ordered Sc0.5Al0.5N (P4/nmm) (at a pressure of 1.5 GPa) was studied in PET-OMAD-S (machine-learned potential), where its softest optical mode frequency at q = 0 (negative if unstable) equals 177.1 cm^-1. Sr2Fe2OS2Br2 (I4/mmm) was studied in MACE-MPA-0 (machine-learned potential), where its mean atomic volume equals 22.1 Å^3/atom.